Relaxed structures from a DFT study of O3 adsorbed on Rh(111) precovered with 2.5 Me-amd per nm²

They can include metastable forms and reference structures, such as a clean host or a free molecule. Learned potentials proposed many of the starting structures, and made any amorphous part.

A slab (C16H36N8O3Rh100), relaxed in rev-vdW-DF2 with the first 50 atoms held:
163
Lattice="13.4753 0 0 -6.7377 11.67 0 0 0 25" pbc="T T F"
Rh 0 1.556 6
Rh 2.695 1.556 6
Rh 5.39 1.556 6
Rh 8.085 1.556 6
Rh 10.78 1.556 6
Rh -1.347 3.89 6
Rh 1.348 3.89 6
Rh 4.043 3.89 6
Rh 6.738 3.89 6
Rh 9.433 3.89 6
Rh -2.695 6.224 6
Rh 0 6.224 6
Rh 2.695 6.224 6
Rh 5.39 6.224 6
Rh 8.085 6.224 6
Rh -4.043 8.558 6
Rh -1.347 8.558 6
Rh 1.348 8.558 6
Rh 4.043 8.558 6
Rh 6.738 8.558 6
Rh -5.39 10.892 6
Rh -2.695 10.892 6
Rh 0 10.892 6
Rh 2.695 10.892 6
Rh 5.39 10.892 6
Rh 1.348 0.778 8.2
Rh 4.043 0.778 8.2
Rh 6.738 0.778 8.2
Rh 9.433 0.778 8.2
Rh 12.128 0.778 8.2
Rh 0 3.112 8.2
Rh 2.695 3.112 8.2
Rh 5.39 3.112 8.2
Rh 8.085 3.112 8.2
Rh 10.78 3.112 8.2
Rh -1.347 5.446 8.2
Rh 1.348 5.446 8.2
Rh 4.043 5.446 8.2
Rh 6.738 5.446 8.2
Rh 9.433 5.446 8.2
Rh -2.695 7.78 8.2
Rh 0 7.78 8.2
Rh 2.695 7.78 8.2
Rh 5.39 7.78 8.2
Rh 8.085 7.78 8.2
Rh -4.043 10.114 8.2
Rh -1.347 10.114 8.2
Rh 1.348 10.114 8.2
Rh 4.043 10.114 8.2
Rh 6.738 10.114 8.2
Rh 8.087 0.001 10.34
Rh 1.346 2.331 10.306
Rh -4.033 6.999 10.333
Rh 4.034 7.002 10.341
Rh 0.018 0.003 10.39
Rh 5.387 0.014 10.373
Rh 10.79 0.018 10.38
Rh -1.348 2.345 10.429
Rh 4.036 2.328 10.384
Rh 6.728 2.324 10.369
Rh 9.435 2.332 10.368
Rh 10.79 4.647 10.4
Rh 0.009 4.663 10.359
Rh 2.706 4.657 10.379
Rh 5.382 4.663 10.369
Rh 8.094 4.655 10.367
Rh -1.327 7.003 10.397
Rh 1.333 7.003 10.415
Rh 6.738 7.014 10.367
Rh -5.39 9.339 10.374
Rh -2.679 9.331 10.368
Rh 0.001 9.335 10.373
Rh 2.681 9.329 10.373
Rh 5.399 9.334 10.373
Rh -4.054 11.665 10.382
Rh 2.694 1.531 12.55
Rh 8.07 1.54 12.5
Rh 1.377 3.886 12.533
Rh 6.752 3.905 12.498
Rh -2.744 6.249 12.494
Rh 2.706 6.225 12.511
Rh 5.388 6.23 12.506
Rh 8.082 6.226 12.492
Rh -4.031 8.545 12.492
Rh 4.029 8.559 12.504
Rh -2.699 10.894 12.499
Rh 0.003 10.914 12.503
Rh 2.682 10.895 12.507
Rh 5.365 10.894 12.509
Rh -0.013 1.541 12.574
Rh 5.39 1.568 12.633
Rh 10.768 1.556 12.64
Rh -1.362 3.941 12.638
Rh 4.087 3.909 12.634
Rh 9.415 3.877 12.635
Rh -0.013 6.187 12.626
Rh 6.718 8.548 12.648
Rh -1.344 8.567 12.633
Rh 1.333 8.571 12.648
Rh -5.404 10.833 12.661
O 1.343 2.345 13.807
O -1.056 4.469 14.511
O -0.295 5.646 14.512
N 5.334 1.743 14.675
N 10.673 1.714 14.675
N 4.099 3.722 14.668
N 9.42 3.683 14.666
N -1.205 8.56 14.668
N 1.124 8.647 14.683
N 6.769 8.665 14.688
N -5.412 10.605 14.702
H 12.032 0.125 14.768
H 6.778 0.234 14.808
H 3.215 5.612 14.803
H 8.544 5.58 14.771
H 5.862 6.78 14.785
H -3.29 8.687 14.809
H 3.161 9.09 14.812
H 2.9 0.297 14.86
C 4.619 2.675 15.316
C 10.016 2.682 15.322
C -0.041 8.489 15.322
C 7.36 9.668 15.346
C 3.325 4.703 15.422
C 8.762 4.729 15.44
C -2.436 8.337 15.416
C 6.019 0.712 15.451
C 11.413 0.726 15.455
C 6.103 7.621 15.46
C 2.35 8.732 15.469
C -4.64 11.559 15.493
H 2.305 4.343 15.649
H -2.593 7.262 15.631
H 1.487 0.749 15.825
H -1.408 11.582 15.787
H 7.794 4.39 15.859
H 2.658 7.75 15.875
H 5.152 7.965 15.907
H 10.74 0.025 15.987
H 12.096 1.202 16.181
H 6.546 1.132 16.327
H 9.402 5.107 16.257
H 6.752 7.223 16.262
H 2.256 9.453 16.303
H 3.832 5.001 16.358
H -2.452 8.901 16.366
H -4.169 11.079 16.368
C 4.37 2.542 16.804
C 9.946 2.654 16.833
C -0.058 8.21 16.809
C 7.219 9.748 16.852
H 3.339 2.833 17.042
H -0.774 7.405 17.023
H 4.519 1.513 17.145
H 10.078 1.641 17.225
H 8.981 3.033 17.189
H 0.922 7.888 17.172
H 6.26 9.328 17.177
H -6.208 10.787 17.196
H 10.738 3.291 17.264
H 5.042 3.195 17.387
H -0.364 9.099 17.385
H 8.019 9.185 17.364

A slab (C16H36N8O3Rh100), relaxed in rev-vdW-DF2 with the first 50 atoms held:
163
Lattice="13.4753 0 0 -6.7377 11.67 0 0 0 25" pbc="T T F"
Rh 0 1.556 6
Rh 2.695 1.556 6
Rh 5.39 1.556 6
Rh 8.085 1.556 6
Rh 10.78 1.556 6
Rh -1.347 3.89 6
Rh 1.348 3.89 6
Rh 4.043 3.89 6
Rh 6.738 3.89 6
Rh 9.433 3.89 6
Rh -2.695 6.224 6
Rh 0 6.224 6
Rh 2.695 6.224 6
Rh 5.39 6.224 6
Rh 8.085 6.224 6
Rh -4.043 8.558 6
Rh -1.347 8.558 6
Rh 1.348 8.558 6
Rh 4.043 8.558 6
Rh 6.738 8.558 6
Rh -5.39 10.892 6
Rh -2.695 10.892 6
Rh 0 10.892 6
Rh 2.695 10.892 6
Rh 5.39 10.892 6
Rh 1.348 0.778 8.2
Rh 4.043 0.778 8.2
Rh 6.738 0.778 8.2
Rh 9.433 0.778 8.2
Rh 12.128 0.778 8.2
Rh 0 3.112 8.2
Rh 2.695 3.112 8.2
Rh 5.39 3.112 8.2
Rh 8.085 3.112 8.2
Rh 10.78 3.112 8.2
Rh -1.347 5.446 8.2
Rh 1.348 5.446 8.2
Rh 4.043 5.446 8.2
Rh 6.738 5.446 8.2
Rh 9.433 5.446 8.2
Rh -2.695 7.78 8.2
Rh 0 7.78 8.2
Rh 2.695 7.78 8.2
Rh 5.39 7.78 8.2
Rh 8.085 7.78 8.2
Rh -4.043 10.114 8.2
Rh -1.347 10.114 8.2
Rh 1.348 10.114 8.2
Rh 4.043 10.114 8.2
Rh 6.738 10.114 8.2
Rh 2.691 0.01 10.343
Rh 8.099 0.002 10.344
Rh 1.328 2.326 10.344
Rh 6.742 6.999 10.347
Rh 0.005 9.33 10.343
Rh 5.39 0.015 10.359
Rh 10.767 -0.001 10.409
Rh 13.464 0.006 10.363
Rh -1.347 2.344 10.43
Rh 4.035 2.332 10.381
Rh 6.717 2.321 10.379
Rh 9.439 2.334 10.361
Rh -2.672 4.674 10.408
Rh 0.01 4.661 10.367
Rh 2.697 4.667 10.378
Rh 5.374 4.664 10.354
Rh 8.081 4.668 10.362
Rh -4.037 6.993 10.357
Rh -1.322 6.987 10.371
Rh 1.336 7.014 10.431
Rh 4.039 7.019 10.358
Rh -5.363 9.321 10.364
Rh -2.693 9.331 10.35
Rh 2.701 9.335 10.37
Rh 5.392 9.365 10.405
Rh 8.061 1.556 12.502
Rh 1.369 3.888 12.537
Rh 6.744 3.877 12.497
Rh 9.4 3.883 12.498
Rh 2.686 6.222 12.513
Rh 5.389 6.226 12.475
Rh -1.307 8.593 12.473
Rh 6.747 8.559 12.491
Rh -5.345 10.836 12.482
Rh -2.706 10.892 12.489
Rh -0.023 10.919 12.456
Rh 2.696 1.527 12.555
Rh 10.729 1.557 12.623
Rh 4.077 3.931 12.611
Rh -1.391 3.952 12.646
Rh 8.04 6.2 12.599
Rh -2.741 6.27 12.565
Rh -4.055 8.524 12.638
Rh 1.379 8.583 12.636
Rh 4.094 8.55 12.605
Rh 2.683 10.856 12.607
Rh 5.427 10.916 12.61
Rh -0.015 1.526 12.713
Rh 5.354 1.578 12.689
Rh -0.015 6.206 12.656
O 1.422 2.391 13.846
N -3.338 7.423 14.391
N 2.032 9.755 14.436
N 12.761 0.278 14.469
O -1.093 4.456 14.529
O -0.299 5.633 14.537
H -1.734 8.806 14.485
H 0.329 10.995 14.504
N 8.206 6.156 14.636
N 4.064 8.659 14.639
H -5.794 10.636 14.586
N 10.8 1.499 14.653
N 4.831 1.657 14.702
N 4.059 3.858 14.659
H 3.351 5.831 14.699
H -1.797 11.241 14.727
H 6.046 8.011 14.776
H 8.85 2.194 14.893
H 6.331 5.279 14.889
C -2.265 8.085 15.147
C 11.889 1.024 15.222
C 9.31 6.635 15.164
C 3.019 9.202 15.218
C 0.964 10.408 15.196
C -6.313 11.393 15.213
C 4.321 2.731 15.32
C 4.813 0.399 15.443
C 9.81 2.226 15.436
C 3.397 4.948 15.365
C 7.286 5.349 15.431
C 5.192 8.21 15.445
H 1.159 0.501 15.483
H 10.101 3.288 15.548
H -1.516 7.371 15.524
H 7.659 4.317 15.563
H 2.357 4.693 15.64
H 0.311 9.685 15.716
H 1.363 11.139 15.923
H 3.85 0.232 15.958
H 4.965 7.275 15.985
H -2.68 8.696 15.97
H 6.832 10.861 16.122
H 5.631 0.332 16.186
H 5.504 8.979 16.174
H 3.947 5.263 16.272
H 9.656 1.777 16.432
H 7.095 5.798 16.421
H -2.696 5.92 16.536
C 12.243 1.356 16.649
C 9.742 6.286 16.564
H -0.183 1.681 16.695
C 2.887 9.228 16.72
C 3.994 2.653 16.796
H 2.925 2.416 16.932
H 11.627 2.175 17.033
H 9.115 5.501 16.996
H 1.866 8.965 17.026
H 3.098 10.235 17.12
H -3.76 7.16 17.235
H 3.575 8.522 17.194
H 12.135 0.488 17.321
H 4.584 1.888 17.309
H 4.178 3.612 17.293

A slab (C16H36N8O3Rh100), relaxed in rev-vdW-DF2 with the first 50 atoms held:
163
Lattice="13.4753 0 0 -6.7377 11.67 0 0 0 25" pbc="T T F"
Rh 0 1.556 6
Rh 2.695 1.556 6
Rh 5.39 1.556 6
Rh 8.085 1.556 6
Rh 10.78 1.556 6
Rh -1.347 3.89 6
Rh 1.348 3.89 6
Rh 4.043 3.89 6
Rh 6.738 3.89 6
Rh 9.433 3.89 6
Rh -2.695 6.224 6
Rh 0 6.224 6
Rh 2.695 6.224 6
Rh 5.39 6.224 6
Rh 8.085 6.224 6
Rh -4.043 8.558 6
Rh -1.347 8.558 6
Rh 1.348 8.558 6
Rh 4.043 8.558 6
Rh 6.738 8.558 6
Rh -5.39 10.892 6
Rh -2.695 10.892 6
Rh 0 10.892 6
Rh 2.695 10.892 6
Rh 5.39 10.892 6
Rh 1.348 0.778 8.2
Rh 4.043 0.778 8.2
Rh 6.738 0.778 8.2
Rh 9.433 0.778 8.2
Rh 12.128 0.778 8.2
Rh 0 3.112 8.2
Rh 2.695 3.112 8.2
Rh 5.39 3.112 8.2
Rh 8.085 3.112 8.2
Rh 10.78 3.112 8.2
Rh -1.347 5.446 8.2
Rh 1.348 5.446 8.2
Rh 4.043 5.446 8.2
Rh 6.738 5.446 8.2
Rh 9.433 5.446 8.2
Rh -2.695 7.78 8.2
Rh 0 7.78 8.2
Rh 2.695 7.78 8.2
Rh 5.39 7.78 8.2
Rh 8.085 7.78 8.2
Rh -4.043 10.114 8.2
Rh -1.347 10.114 8.2
Rh 1.348 10.114 8.2
Rh 4.043 10.114 8.2
Rh 6.738 10.114 8.2
Rh 0.002 0.008 10.332
Rh 6.74 2.334 10.338
Rh -1.35 7 10.308
Rh 4.04 6.993 10.341
Rh 2.698 0.014 10.369
Rh 10.775 0.012 10.368
Rh 1.361 2.348 10.396
Rh 4.041 2.334 10.375
Rh 9.435 2.334 10.371
Rh 12.114 2.352 10.402
Rh -2.685 4.661 10.427
Rh 0.001 4.678 10.358
Rh 2.69 4.656 10.412
Rh 5.378 4.66 10.374
Rh 8.106 4.666 10.377
Rh -4.03 7.014 10.393
Rh 1.342 7.015 10.378
Rh 6.741 7.007 10.376
Rh -5.387 9.334 10.373
Rh -2.702 9.327 10.38
Rh -0.007 9.333 10.389
Rh 2.686 9.331 10.371
Rh 5.403 9.328 10.364
Rh -1.339 11.661 10.367
Rh 1.335 11.665 10.369
Rh -0.005 1.498 12.49
Rh 5.41 1.551 12.497
Rh 8.059 1.551 12.503
Rh 6.734 3.879 12.504
Rh 2.696 6.237 12.51
Rh 5.383 6.216 12.509
Rh 8.075 6.197 12.507
Rh 0.014 6.257 12.534
Rh 4.047 8.552 12.503
Rh -5.398 10.911 12.497
Rh -2.696 10.891 12.497
Rh 2.712 10.902 12.5
Rh 5.388 10.886 12.492
Rh 10.763 1.547 12.639
Rh 2.704 1.555 12.634
Rh -1.312 3.854 12.635
Rh 1.309 3.896 12.621
Rh 4.043 3.875 12.646
Rh 9.428 3.875 12.647
Rh -2.719 6.222 12.577
Rh 6.723 8.548 12.646
Rh -1.373 8.57 12.553
Rh 1.384 8.598 12.64
Rh 0.011 10.889 12.638
Rh -4.095 8.577 12.654
O -1.342 6.988 13.806
O -0.698 3.854 14.506
O 0.701 3.922 14.508
N 2.768 1.685 14.668
N 10.612 1.654 14.673
N 3.99 3.669 14.679
N 9.517 3.715 14.681
N 6.863 8.539 14.686
N -4.285 8.691 14.696
N 1.234 8.721 14.677
N 0.124 10.774 14.678
H 5.644 0.804 14.8
H 5.386 5.216 14.815
H 8.766 5.668 14.77
H 1.873 6.728 14.768
H 4.78 8.7 14.788
H -4.872 11.472 14.811
H 5.085 11.62 14.763
H -2.318 9.383 14.855
C 3.274 2.737 15.319
C 10.052 2.676 15.329
C 8.029 8.548 15.342
C 0.727 9.772 15.328
C 6.323 0.222 15.447
C 11.23 0.583 15.446
C 1.985 0.714 15.422
C 4.654 4.705 15.463
C 9.02 4.845 15.461
C 1.709 7.578 15.453
C 5.628 8.486 15.461
C -3.07 8.885 15.485
H 0.973 1.097 15.655
H 7.117 0.913 15.793
H 3.945 5.468 15.834
H -2.626 7.926 15.812
H 5.45 7.49 15.908
H 3.739 11.596 15.924
H 8.098 4.593 16.02
H 2.67 7.785 15.962
H 11.918 0.971 16.218
H 9.783 5.229 16.162
H 0.963 7.246 16.196
H 5.21 4.281 16.32
H 5.613 9.246 16.265
H -1.004 11.552 16.317
H 2.486 0.42 16.362
H -3.252 9.529 16.363
C 10.039 2.657 16.841
C 3.015 2.871 16.804
C 8.03 8.382 16.848
C 0.832 9.838 16.838
H 1.975 2.598 17.025
H 3.167 3.898 17.147
H 9.954 1.634 17.226
H 10.976 3.088 17.232
H 9.205 3.241 17.244
H 7.19 7.756 17.172
H -4.519 7.908 17.189
H 1.651 9.214 17.21
H 1.01 10.868 17.17
H -0.099 9.49 17.316
H 3.674 2.21 17.392
H 7.937 9.354 17.363

A slab (C16H36N8O3Rh100), relaxed in rev-vdW-DF2 with the first 50 atoms held:
163
Lattice="13.4753 0 0 -6.7377 11.67 0 0 0 25" pbc="T T F"
Rh 0 1.556 6
Rh 2.695 1.556 6
Rh 5.39 1.556 6
Rh 8.085 1.556 6
Rh 10.78 1.556 6
Rh -1.347 3.89 6
Rh 1.348 3.89 6
Rh 4.043 3.89 6
Rh 6.738 3.89 6
Rh 9.433 3.89 6
Rh -2.695 6.224 6
Rh 0 6.224 6
Rh 2.695 6.224 6
Rh 5.39 6.224 6
Rh 8.085 6.224 6
Rh -4.043 8.558 6
Rh -1.347 8.558 6
Rh 1.348 8.558 6
Rh 4.043 8.558 6
Rh 6.738 8.558 6
Rh -5.39 10.892 6
Rh -2.695 10.892 6
Rh 0 10.892 6
Rh 2.695 10.892 6
Rh 5.39 10.892 6
Rh 1.348 0.778 8.2
Rh 4.043 0.778 8.2
Rh 6.738 0.778 8.2
Rh 9.433 0.778 8.2
Rh 12.128 0.778 8.2
Rh 0 3.112 8.2
Rh 2.695 3.112 8.2
Rh 5.39 3.112 8.2
Rh 8.085 3.112 8.2
Rh 10.78 3.112 8.2
Rh -1.347 5.446 8.2
Rh 1.348 5.446 8.2
Rh 4.043 5.446 8.2
Rh 6.738 5.446 8.2
Rh 9.433 5.446 8.2
Rh -2.695 7.78 8.2
Rh 0 7.78 8.2
Rh 2.695 7.78 8.2
Rh 5.39 7.78 8.2
Rh 8.085 7.78 8.2
Rh -4.043 10.114 8.2
Rh -1.347 10.114 8.2
Rh 1.348 10.114 8.2
Rh 4.043 10.114 8.2
Rh 6.738 10.114 8.2
Rh 8.095 0.005 10.321
Rh 4.053 2.334 10.336
Rh 10.794 0.006 10.429
Rh 1.343 2.346 10.375
Rh 6.753 2.342 10.396
Rh 9.451 2.328 10.434
Rh 12.122 2.331 10.352
Rh -0.003 4.664 10.372
Rh 2.687 4.661 10.371
Rh 5.41 4.666 10.371
Rh 8.093 4.663 10.376
Rh 10.768 4.659 10.373
Rh -4.038 7.017 10.372
Rh -1.336 6.992 10.37
Rh 1.335 6.996 10.362
Rh 4.039 7.006 10.368
Rh 6.742 7.012 10.36
Rh -5.376 9.329 10.366
Rh -2.689 9.333 10.372
Rh 0.007 9.344 10.353
Rh 2.705 9.338 10.385
Rh 5.386 9.34 10.367
Rh -6.736 11.668 10.356
Rh -4.024 11.664 10.366
Rh -1.345 11.661 10.389
Rh 0.011 1.565 12.501
Rh 2.697 1.564 12.5
Rh 5.352 1.573 12.509
Rh -1.354 3.899 12.495
Rh 4.047 3.894 12.502
Rh -2.701 6.229 12.496
Rh 2.721 6.219 12.499
Rh 5.396 6.225 12.508
Rh 8.085 6.245 12.506
Rh 1.333 8.521 12.496
Rh 6.739 8.549 12.537
Rh -1.326 8.552 12.499
Rh -5.378 10.923 12.476
Rh 8.063 1.536 12.581
Rh 1.351 3.899 12.648
Rh 6.745 3.886 12.644
Rh 9.419 3.897 12.649
Rh 0.007 6.21 12.643
Rh 4.027 8.542 12.625
Rh -4.044 8.562 12.641
Rh 5.401 10.838 12.595
Rh -2.696 10.886 12.639
Rh -0.017 10.867 12.587
Rh 2.684 10.868 12.594
Rh 10.812 1.551 12.65
O 1.318 11.653 13.843
O 11.284 1.513 14.537
N 5.836 10.179 14.53
H -5.761 11.134 14.616
N 6.907 3.939 14.683
N 1.235 4.046 14.69
N 9.241 4.021 14.688
N 0.047 6.055 14.684
N -3.992 8.735 14.681
N 4.074 8.681 14.656
N -2.756 10.713 14.676
H 4.822 0.952 14.8
H 2.09 2.139 14.79
H 4.826 4.127 14.769
H -2.165 4.322 14.811
H 2.694 7.124 14.836
H 8.085 7.182 14.801
H -1.29 7.66 14.766
C 8.076 3.936 15.336
C 0.665 5.066 15.341
C 4.899 9.525 15.257
C -3.295 9.678 15.327
C 6.838 10.939 15.272
C 4.696 0.062 15.441
O 10.634 0.784 15.413
C -0.63 7.097 15.449
C 3.093 7.951 15.446
C 1.813 2.958 15.475
C 5.671 3.956 15.458
C 10.457 4.152 15.487
C 8.792 7.714 15.461
H 13.187 0.25 15.598
H 2.242 8.599 15.731
H -1.028 11.401 15.734
H -3.986 6.959 15.871
H 0.077 7.824 15.892
H 5.485 2.997 15.978
H 2.733 3.265 16.007
H 10.672 3.245 16.076
H 7.217 10.379 16.144
H 1.092 2.55 16.206
H 5.659 4.777 16.199
H 10.394 5.02 16.17
H 4.135 0.376 16.339
H -1.265 6.679 16.251
H 8.205 8.149 16.291
H 3.541 7.516 16.357
C 4.81 9.733 16.75
C 8.095 3.849 16.846
C -3.101 9.574 16.826
C 0.719 5.096 16.854
H 5.176 10.726 17.026
H 3.767 9.666 17.079
H -2.096 9.914 17.107
H 8.917 3.202 17.177
H 7.163 3.439 17.243
H 1.651 4.652 17.223
H 0.656 6.119 17.238
H -3.221 8.544 17.175
H -0.116 4.519 17.287
H 8.249 4.844 17.298
H 5.39 8.97 17.297
H -3.827 10.203 17.37

A slab (C16H36N8O3Rh100), relaxed in rev-vdW-DF2 with the first 50 atoms held:
163
Lattice="13.4753 0 0 -6.7377 11.67 0 0 0 25" pbc="T T F"
Rh 0 1.556 6
Rh 2.695 1.556 6
Rh 5.39 1.556 6
Rh 8.085 1.556 6
Rh 10.78 1.556 6
Rh -1.347 3.89 6
Rh 1.348 3.89 6
Rh 4.043 3.89 6
Rh 6.738 3.89 6
Rh 9.433 3.89 6
Rh -2.695 6.224 6
Rh 0 6.224 6
Rh 2.695 6.224 6
Rh 5.39 6.224 6
Rh 8.085 6.224 6
Rh -4.043 8.558 6
Rh -1.347 8.558 6
Rh 1.348 8.558 6
Rh 4.043 8.558 6
Rh 6.738 8.558 6
Rh -5.39 10.892 6
Rh -2.695 10.892 6
Rh 0 10.892 6
Rh 2.695 10.892 6
Rh 5.39 10.892 6
Rh 1.348 0.778 8.2
Rh 4.043 0.778 8.2
Rh 6.738 0.778 8.2
Rh 9.433 0.778 8.2
Rh 12.128 0.778 8.2
Rh 0 3.112 8.2
Rh 2.695 3.112 8.2
Rh 5.39 3.112 8.2
Rh 8.085 3.112 8.2
Rh 10.78 3.112 8.2
Rh -1.347 5.446 8.2
Rh 1.348 5.446 8.2
Rh 4.043 5.446 8.2
Rh 6.738 5.446 8.2
Rh 9.433 5.446 8.2
Rh -2.695 7.78 8.2
Rh 0 7.78 8.2
Rh 2.695 7.78 8.2
Rh 5.39 7.78 8.2
Rh 8.085 7.78 8.2
Rh -4.043 10.114 8.2
Rh -1.347 10.114 8.2
Rh 1.348 10.114 8.2
Rh 4.043 10.114 8.2
Rh 6.738 10.114 8.2
Rh 1.349 2.336 10.343
Rh 8.087 4.667 10.345
Rh -0.001 9.335 10.346
Rh 5.391 9.336 10.346
Rh 2.697 0.004 10.373
Rh 4.047 2.349 10.372
Rh 6.747 2.322 10.371
Rh 9.42 2.326 10.374
Rh 12.123 2.34 10.373
Rh -2.678 4.654 10.375
Rh 0.003 4.668 10.377
Rh 2.709 4.66 10.37
Rh 5.393 4.666 10.374
Rh -4.037 7.008 10.352
Rh -1.329 6.994 10.377
Rh 1.347 6.992 10.375
Rh 4.055 6.996 10.377
Rh 6.725 6.995 10.379
Rh 2.692 9.347 10.377
Rh -5.392 9.353 10.382
Rh -2.696 9.351 10.378
Rh -6.725 11.666 10.373
Rh -1.361 11.666 10.376
Rh 1.346 11.667 10.377
Rh 4.032 11.665 10.381
Rh 0.011 1.563 12.502
Rh 2.697 1.579 12.508
Rh 5.391 1.554 12.502
Rh 10.806 1.565 12.509
Rh 1.361 3.881 12.507
Rh 6.762 3.886 12.5
Rh 9.428 3.9 12.513
Rh -2.727 6.234 12.518
Rh 2.68 6.239 12.506
Rh 8.094 6.217 12.517
Rh -4.05 8.522 12.519
Rh -1.352 8.55 12.512
Rh 1.338 8.561 12.509
Rh 4.042 8.562 12.509
Rh 6.736 8.555 12.517
Rh -0.017 10.875 12.507
Rh 5.4 10.889 12.509
Rh 8.098 1.55 12.643
Rh -1.346 3.9 12.643
Rh 4.047 3.901 12.634
Rh -0.017 6.219 12.645
Rh -5.377 10.889 12.648
Rh -2.7 10.883 12.641
Rh 5.384 6.22 12.656
Rh 2.698 10.901 12.654
N 8.153 1.403 14.679
N -1.283 4.042 14.665
N 4.093 4.045 14.658
N -0.072 6.032 14.666
N 5.291 6.046 14.685
N -2.859 10.886 14.674
N -5.188 10.985 14.671
N 2.613 11.072 14.691
H 11.398 2.107 14.781
H 2.771 2.416 14.755
H 6.777 2.975 14.781
H 1.303 7.6 14.815
H 6.143 7.955 14.798
H 3.466 9.164 14.817
H -0.797 10.524 14.765
H 6.198 10.934 14.779
C 8.81 0.442 15.338
C 4.738 5.009 15.328
C -0.763 5.087 15.32
C -4.022 11 15.329
C 7.499 2.464 15.44
C 3.441 2.986 15.425
C 11.546 2.984 15.438
C -1.621 10.806 15.444
C 0.574 7.077 15.456
C 5.934 7.101 15.466
C 3.235 10.013 15.483
C 7.057 11.079 15.456
H 4.177 2.27 15.84
H 8.215 3.23 15.796
H 10.55 3.294 15.804
H -0.151 7.831 15.819
H 5.386 0.108 15.899
H 0.211 0.396 15.938
H 6.902 6.774 15.888
H 4.185 10.336 15.947
H 2.815 3.386 16.24
H -1.674 10.037 16.235
H 7.008 10.294 16.233
H 6.937 2.068 16.304
H -1.296 2.667 16.285
H 1.119 6.655 16.317
H 5.284 7.469 16.279
H 2.562 9.642 16.275
C 8.951 0.525 16.842
C 4.836 4.891 16.831
C -0.955 5.227 16.808
C -4.046 11.15 16.831
H 1.972 0.257 17.129
H 5.093 3.861 17.113
H -1.153 6.276 17.067
H 9.919 0.125 17.166
H 8.882 1.558 17.197
H -1.795 4.625 17.166
H 5.595 5.556 17.25
H -3.068 11.428 17.233
H -0.045 4.904 17.344
H 3.869 5.106 17.313
H -4.354 10.206 17.311
O 0.758 2.279 17.382
H 1.428 11.61 17.35
O 1.806 4.099 18.186
O 1.372 2.862 18.413
